Ti3SiC2 (P63/mmc), Cr migration by the vacancy mechanism, on Si's site, paired with a vacancy of Si
functional: PBEsol on r2SCAN geometries
remark: the same calculation in r2SCAN missed its lab check
activation energy of diffusion at a fixed vacancy concentration: 0.83 eV